Calculated properties

Q: What does ωB97M-V//ωB97X-D3(BJ) give for an intermediate of the gas-phase oxidative addition TaHCp2 + GeH4 → TaH2(GeH3)Cp2 (on the triplet surface, with both reactant-side and product-side bonds) (remark: not checked against measurements; strong spin-orbit coupling is left out)?
A: The relative enthalpy at 298 K (vs. separated reactants) is 87.4 kJ/mol.

Task: estimate the HSE06//r2SCAN+rVV10 result for a single N adatom on uncoated MgO(100) (remark: the same calculation in r2SCAN+rVV10 missed its lab check on barriers; assumes that the spin changes freely along the path).
Answer: Ea for hopping along the fast-diffusion direction 0.862 eV

Q: What does ωB97M-V/C-PCM//B3LYP-D4 give for the Zr-O bond-breaking step in wet etching of ZrO2 (modeled by the ZrF3-OZr(OH)3 cluster) by liquid water (extra explicit H2O: 3, medium: pure water, reaction: hydrolysis) (remark: this method missed its lab check; the metal has fewer neighbors than in many solids, so may react far more easily than its film; the metal may hold too few waters; ωB97M-V's barriers on metals are below measured ones; forms with a further bridge, which can be much lower, were left out)?
A: The maximum Gibbs energy rise from the reactants or any minimum to a later transition state at 25 °C is 61.6 kJ/mol and the log10 of the per-bond transition state theory rate in s⁻¹ at 25 °C in pure H2O is 2.0.

Q: What does B2GP-PLYP-D3(BJ)//ωB97X-D3(BJ) give for the gas-phase dissociative ionization e⁻ + Hf(NHtBu)(OMe)3 → Hf(OMe)3 + NHtBu⁺ (rearranged) + 2 e⁻ (remark: not checked against measurements)?
A: The thermodynamic threshold (T = 0 K) is 9.29 eV.

Q: What does HSE06 give for Ir on Ga's site in zinc-blende GaAs in F-43m (net spin 0 μB at charge +2 and 1 μB at charge +1) (remark: such barriers missed their lab check, and real ones can be far lower)?
A: The electron capture barrier from Marcus theory (initial charge state +2) is 1.93 eV, the classical barrier for hole capture at charge state +1 (configuration-coordinate diagram) is 0.00 eV and the Marcus-theory energy barrier to hole capture, initial charge +1 is 0.00 eV.

Q: What does HSE06 on r2SCAN geometries give for a Ga atom (bonded to 4 O; 3.18 Å from the defect) at an O vacancy (charge 0; the missing O was bonded to 1 In and 2 Ga; nearest metals In at 1.2 Å, Ga at 1.6 Å, Ga at 3.2 Å, Ga at 3.3 Å and Ga at 3.4 Å) in amorphous phase of In-Ga-Zn-O with 1:4:1 cation stoichiometry (remark: such values missed their lab check; a learned potential made the glass; includes a lasting rearrangement of the glass)?
A: The quadrupole interaction constant C_Q of the ⁷¹Ga nucleus is -18.3 MHz.

Task: estimate the G0W0@ωB97X-D3(BJ)//ωB97X-D3(BJ) result for gaseous Hf(MeCp)2 (name: bis(methylcyclopentadienyl)hafnium) (remark: not checked against measurements; a ground state's spin is unsure).
Answer: electron binding energy of occupied level 7, numbered downward from the highest with degenerate levels taken together 12.3 eV, electron binding energy of occupied level 8, numbered downward from the highest with degenerate levels taken together 12.3 eV, electron binding energy of occupied level 9, numbered downward from the highest with degenerate levels taken together 12.7 eV, electron binding energy of occupied level 10, numbered downward from the highest with degenerate levels taken together 13.3 eV, electron binding energy of occupied level 11, numbered downward from the highest with degenerate levels taken together 13.5 eV and electron binding energy of occupied level 12, numbered downward from the highest with degenerate levels taken together 13.5 eV

Q: What does rev-vdW-DF2//r2SCAN+rVV10 give for the removal of one surface atom as SiCl2(g) on adatom–rest-atom Si(111)(2×2) dosed from the pristine state to 7.8 adsorbed HCl per nm² (A = 1.53 nm² per surface cell) (remark: not checked against measurements; a rebuilt layer, which a real surface needn't reach; an upper bound)?
A: The minimum removal energy over the sites sampled, any ligands coming from the surface is 1.42 eV.

Task: estimate the r2SCAN+rVV10 result for the band of the scissor of NH2 bonded to Ga (2 modes per cell) at the reacting site after the step N-H* + HfCl4 → N-HfCl3* + HCl on GaN(10-10), with one NH2 on each top Ga and one H on each top N (1.0 nm² cell) (remark: not checked against measurements; the product may have lower forms).
Answer: IR band intensity per simulation cell (electric field along the surface normal) 7.1 km/mol

Task: estimate the r2SCAN result for Ir diffusion in bulk hcp Ru (remark: this method missed its lab check).
Answer: E(substitutional Ir) − E(most stable Ir state there) 0.00 eV and energy of the Ir_Ru–v_Ru pair above the most favourable Ir configuration there 2.78 eV

Q: What does TASK on r2SCAN geometries give for 4H-SiC (P63mc) with a substitutional Se concentration of 3.0×10²¹/cm³ (6.25% of C lattice sites) (neutral dopant in a periodic supercell, hexagonal site with 4 Si neighbors, undoped r2SCAN lattice parameters, 3m site symmetry, without SOC) (remark: not checked against measurements; the structure may be peculiar to so small a cell; another form is close in energy, and other methods may prefer it; the conduction band edge is ill-defined)?
A: The energy shift on doping of the lowest component of the split conduction band minimum is -2.885 eV, the spectral weight (split conduction band edge, lowest level) is 11 %, the doping-induced shift of the second-lowest level of the split conduction band edge is -0.344 eV, the spectral weight of the second-lowest CBM-derived level is 16 %, the doping-induced conduction band edge shift ΔEc for the third split level from the bottom is -0.047 eV and the spectral weight of the third-lowest component of the split conduction band edge is 44 %.

Q: What does HSE06 ΔSCF on r2SCAN+rVV10 geometries give for a C atom (in C4F6; bonded to F and 2 C, and to Ge of the surface) of reacted hexafluorobutadiene (inserted into a surface Ge-Si bond) on Si0.5Ge0.5(100) with Si–OH and Ge–H on every dimer, alternating sides along the dimer row (θ = 0.82 nm⁻²) (remark: its lab check passed, but had no case like this; one random arrangement of the alloy; other products may be lower)?
A: The C 1s binding energy (referenced to the vacuum level of the adsorbate-free surface, calibrated to one measured line) is 291.79 eV.

Task: estimate the r2SCAN+rVV10 result for the band of the Si-O stretch of OH bonded to Si (mixed with the bend of OH bonded to Si; motion of the slab's own bonds; the higher in wavenumber of 2 such; 6 modes per cell) at the reacting site before the step O-HfCl3* + Me2NNH2 → O-HfCl2(NHNMe2)* + HCl (earlier: HfCl4 binds at O-H and loses Cl as HCl) on OH-terminated α-cristobalite SiO2(101) with 4.9 single Si-OH groups per nm² (A_cell = 1.6 nm²) (remark: not checked against measurements).
Answer: IR band intensity per simulation cell (electric field along the surface normal) 330 km/mol

Task: estimate the DD-PBE0 on HSE06 geometries result for Se incorporated on the O sublattice in monoclinic ZrO2 (charge -1, spin 1/2, on the O site with 3 Zr at a mean 2.09 Å, about C1 symmetry, nucleus: Se with 4 Zr at 2.48 to 2.96 Å and 3 O at 2.68 to 2.79 Å, part of the defect, 2.49 Å from the atom with the most spin).
Answer: atomic spin population (Voronoi partitioning) 0.010 electrons

Task: estimate the DD-PBE0 on HSE06 geometries result for Be on Si's site next to S on C's site in 4H-SiC in P63mc (4H polytype, charge +1, spin 1/2, on the hexagonal site of Si and the quasi-cubic site of C, about C1 symmetry, nucleus: C with 4 Si at 1.88 to 1.89 Å, 2.98 Å from the atom with the most spin).
Answer: carbon-13 contact hyperfine coupling 6.69 MHz, anisotropic ¹³C HFC A_aniso (A∥ = A_iso + 2A_aniso) 5.58 MHz and atomic spin population (Voronoi partitioning) 0.050 electrons

Task: estimate the r2SCAN+rVV10 result for an unsupported (110) nanosheet of 10 cation layers taken from cubic rock-salt AlN (Fm-3m) (2×2 lateral supercell (A = 46 Å²), top and bottom surfaces each carrying 5 H2O) (remark: not checked against measurements).
Answer: average bond length d_avg between surface NH and its 4 coordinating cations 2.01 Å, mean net Bader charge of NH bridging 4 cations at the surface -1.63 e, average bond length d_avg between surface NH2 and its 2 coordinating cations 1.95 Å, mean net Bader charge of NH2 bridging 2 cations at the surface -0.81 e, average Bader charge q of non-cation-bound NH3 at the surface 0.02 e and average bond length of 4-fold coordinated surface O 1.95 Å

Q: What does HSE06-D3(BJ)//r2SCAN+rVV10 give for the reaction Ti(NMe2)3* + F* + Ga(NMe2)3(g) → Ti(NMe2)4* + GaF(NMe2)2(g) at a top Ti atom (originally bonded to 4 O and 2 F) on fluorinated anatase TiO2(101) carrying 10.3 F/nm² (A = 1.16 nm² per surface cell) (remark: not checked against measurements; a state may be metastable)?
A: The reaction energy of the ligand's uptake is 1.21 eV.

Task: estimate the LAK on r2SCAN geometries result for a Ga atom (neighbours O at 1.89, 1.91, 1.95, 1.98 and 1.99 Å; nearest metal Zn at 2.76 Å; 4.26 Å from the defect) at an O vacancy holding one H (charge 0; as H on metal; the missing O was bonded to 1 Ga and 3 Zn; nearest metals Ga at 2.0 Å, Zn at 2.0 Å, Zn at 2.3 Å, Zn at 2.4 Å and Ga at 3.6 Å) in amorphous oxide of Ga and Zn in the atomic ratio 1:2 (remark: not checked against measurements; a learned potential made the glass; the isotropic part lacks core polarization; this form is never the stable one in HSE06).
Answer: ⁶⁹Ga Fermi-contact hyperfine constant 34.2 MHz, ⁶⁹Ga principal hyperfine coupling (smallest in magnitude) 32.5 MHz, ⁶⁹Ga hyperfine tensor eigenvalue of second-largest magnitude 32.8 MHz and largest-magnitude principal component of the gallium-69 hyperfine interaction 37.3 MHz

Task: estimate the TASK on r2SCAN geometries result for InAs:Sb (F-43m, N_Sb = 5.6×10²⁰ cm⁻³, 3.12% of As sites) (periodic impurity array (q = 0), undoped r2SCAN+rVV10 latt. params., w/o SOC) (remark: the same calculation in HSE06 missed its lab check).
Answer: calculated doped-minus-undoped band gap difference using the host-like band edges 0.004 eV

Q: What does r2SCAN ΔSCF give for O incorporated on the N sublattice paired with Mg incorporated on the B sublattice in c-BN (charge 0, atom: O with 3 B at 1.58 Å and 1 Mg at 1.81 Å, part of the defect) (remark: such values missed their lab check)?
A: The O 1s core-level shift with respect to O_N in the +1 charge state is -0.94 eV, the initial-state component of the O 1s XPS chemical shift, referenced to oxygen substituting for nitrogen in the +1 charge state is -1.42 eV and the core-hole screening contribution to the O 1s binding-energy shift with respect to substitutional O_N with charge +1 is 0.48 eV.

Task: estimate the r2SCAN result for an As dangling bond backed by one each of Al, Ga and In, with an S atom added, near the interface of Al2O3 on As-terminated In0.5Ga0.5As(001) (0.8 Å inside In0.5Ga0.5As from interface 2, where its bottom As-terminated (001) surface meets Al2O3) (remark: one site in one model; the carrier is trapped on other atoms nearby; the site was built around H, so may be tight; a lower structure may be missing; the passivant also bonds to other atoms; not checked against measurements).
Answer: detachment energy of sulfur as a free atom, with the charge state staying at 0 3.68 eV

Task: estimate the r2SCAN result for an H atom (of a hydroxyl; nearest O at 1.017 and 1.51 Å; its O has Ga at 1.85 Å (which has 4 O), Zn at 2.10 Å (4 O), Zn at 2.23 Å (3 O)) at interstitial H (charge -1; as a hydroxyl; nearest metals Ga at 2.2 Å, Zn at 2.4 Å, Zn at 2.5 Å, Ga at 2.5 Å and Zn at 2.6 Å) in amorphous phase of In-Ga-Zn-O with 1:2:1 cation stoichiometry (remark: such values missed their lab check, which had only other elements; a learned potential made the glass; metals trap two of the electrons, and in HSE06 such forms are almost never as stable as charge +1; includes a lasting rearrangement of the glass).
Answer: C_Q(²H) 0.151 MHz and EFG tensor asymmetry 0.12

Task: estimate the TASK result for an interstitial H atom near the interface of Al0.5Ga0.5N strained in-plane to GaN(0001) (6.3 Å from interface 1 toward the Al0.5Ga0.5N interior, Ga-face ((0001)) GaN abutting Al0.5Ga0.5N, relaxed to 1 Ga + 1 N bonds at charge +1 and to 2 Al + 1 Ga bonds at charge -1) (remark: one site in one model; shallow levels aren't counted; its depth differs with its charge).
Answer: stable defect charge at EF − EV = 0, with EV that of GaN 1 e and stable defect charge state at EF = EC of GaN -1 e

Task: estimate the r2SCAN result for an O atom (bonded to 3 Zn; 3.91 Å from the defect) at interstitial H (charge -1; as a hydroxyl; nearest metals Zn at 2.4 Å, Zn at 2.5 Å, Zn at 2.5 Å, Zn at 2.8 Å and Zn at 3.1 Å) in amorphous oxide of Ga and Zn in the atomic ratio 1:5 (remark: such values missed their lab check; a learned potential made the glass; it may ionize in a larger cell; metals trap two of the electrons, and in HSE06 such forms are almost never as stable as charge +1).
Answer: C_Q(¹⁷O) 4.60 MHz and EFG tensor asymmetry 0.39

Task: estimate the PBEsol + harmonic transition-state theory on rescaled r2SCAN geometries and vibrations result for H migration by the interstitial mechanism in Nb4N3 in I4/mmm (no tunneling, in the slowest direction, along [001]) (remark: not checked against measurements; a lower path may have been missed).
Answer: log10 diffusivity (m²/s, T = 100 °C) -54.6, log10 diffusivity (m²/s, T = 400 °C) -32.4, log10 diffusivity (m²/s, T = 800 °C) -22.2, Arrhenius activation energy Ea of diffusion at 400 °C 3.67 eV and common logarithm of the diffusion frequency factor D₀ in m²/s at 400 °C -4.9

Task: estimate the r2SCAN+rVV10 result for the reaction N2H4 → NHNH2* + H* (dissociative adsorption) on clean ZnO(10-10) (wurtzite) (lateral cell area of 1.34 nm²) (remark: not checked against measurements).
Answer: E_ads before reaction (negative = bound) -1.98 eV and reaction energy relative to the separated reactants -1.72 eV

Task: estimate the rev-vdW-DF2 + harmonic transition-state theory result for migration of atomic hydrogen into the Rh(211) stepped surface (H adlayer of 9.9 atoms nm⁻² (7 per cell), least tightly bound atom moving from its most stable site up to 2.15 Å deep into the most stable site between 2.15 and 4.3 Å deep, others staying on the surface, no tunneling) (remark: not checked against measurements).
Answer: log₁₀ k (T = 200 °C, k in s⁻¹) 7.0, log₁₀ k (T = 300 °C, k in s⁻¹) 8.1 and log₁₀ k (T = 400 °C, k in s⁻¹) 8.8

Task: estimate the r2SCAN ΔSCF result for an In atom (neighbours O at 2.12, 2.12, 2.19, 2.22, 2.24 and 2.49 Å; nearest metal Ga at 3.13 Å) in amorphous In-Ga-Zn oxide (In:Ga:Zn = 3:2:1) (defect-free, quenched sample 3) (remark: not checked against measurements; a learned potential made the glass).
Answer: EB(In 3d) − ⟨EB(In 3d, defect-free film)⟩ 0.25 eV

Task: estimate the HISS result for W incorporated on the Al sublattice in α-Al2O3 (net magnetization 1 μB (q = +2), 2 μB (q = +1)) (remark: a lower state was found; such values missed their lab check).
Answer: full width at half maximum of the emission band at 0 K for electron capture at charge +2 0.78 eV

Q: What does optB86b-vdW on r2SCAN geometries give for dissolved Ru in HfC in Fm-3m (rich limits set by the pure elements or spontaneous vacancies, ignoring other compounds) (remark: not checked against measurements)?
A: The Hf-rich equilibrium activation enthalpy of interstitial diffusion, with its most stable site as the zero of energy is 6.02 eV and the C-rich equilibrium activation enthalpy of interstitial diffusion, with its most stable site as the zero of energy is 7.43 eV.

Q: What does harmonic transition-state theory on r2SCAN+rVV10//rev-vdW-DF2 give for the reaction HCOOH* → HCO* + OH* on Mo(321) precovered with 10.8 F per nm² (1.11 nm² cell) (remark: the same calculation in rev-vdW-DF2 missed its lab check on clean surfaces' barriers)?
A: The log10 of the forward rate constant in s⁻¹ at 200 °C is 8.5, the log10 of the forward rate constant in s⁻¹ at 300 °C is 9.1 and the log10 of the forward rate constant in s⁻¹ at 400 °C is 9.5.

Q: What does r2SCAN+rVV10 give for the reaction Nb-O + HBr → Nb-Br + H-O of one molecule with one Nb-O bond in Nb2O5 with an amorphous structure (one scissile bond of 2.15 Å chosen for a low-energy product, 6 O around the attacked Nb, 3 Nb around the leaving O at 100° and 103° to the scissile bond) (remark: this method missed its lab check on reaction energies; a learned potential made the glass; other bonds change too; the search is unsure in glasses with a metal; the molecule splits at another bond first; the attacked bond doesn't fully break)?
A: The G(products) − G(reactants) at 25 °C with each gas at 1 bar is -0.19 eV, the G(products) − G(reactants) at 400 °C with each gas at 1 bar is 0.42 eV and the G(products) − G(reactants) at 900 °C with each gas at 1 bar is 1.21 eV.